r2SCAN predicts that a Ga atom (bonded to 4 O; 3.05 Å from the defect) at an O vacancy holding one H (charge -1; as H on metal; the missing O was bonded to 3 Ga; nearest metals Ga at 1.7 Å, Ga at 1.7 Å, Ga at 2.0 Å, Ga at 3.3 Å and Ga at 3.3 Å) in Ga2O3 in the amorphous state (remark: not checked against measurements; a learned potential made the glass; metals trap two of the electrons; without the cell's charged background, about 0.2 eV higher per unit of positive charge; with the core hole its sign may differ) has an initial-state ΔBE(Ga 1s) vs. the Ga mean in the defect-free film of 0.33 eV and a change in the atom's initial-state Ga 1s binding energy on introducing the defect of -0.06 eV.
r2SCAN predicts that a Ga atom (bonded to 4 O; 3.19 Å from the defect) at interstitial H (charge +1; as a hydroxyl; nearest metals Ga at 2.5 Å, Ga at 2.6 Å, In at 2.7 Å, Ga at 3.2 Å and Ga at 3.4 Å) in amorphous indium gallium oxide with an atomic In:Ga ratio of 1:5 (remark: not checked against measurements; a learned potential made the glass; includes a lasting rearrangement of the glass; without the cell's charged background, about 0.2 eV higher per unit of positive charge; with the core hole its sign may differ) has an initial-state ΔBE(Ga 1s) vs. the Ga mean in the defect-free film of -0.45 eV and a change in the atom's initial-state Ga 1s binding energy on introducing the defect of 0.06 eV.